{"formula": "monoclinic HfO2", "sg": "P21/c", "case": "Li on Hf's site, charge -2, spin 1/2, about C1 symmetry, nucleus: Hf with 7 O at 2.04 to 2.22 Å, 2.21 Å from the atom with the most spin", "xc": "PBEsol on HSE06 geometries", "remark": "this charge is never the stable one; the isotropic part lacks core polarization", "Hf-177 isotropic HFCC [MHz]": -15.1, "¹⁷⁷Hf anisotropic hyperfine parameter b (A∥ = a + 2b) [MHz]": -0.48}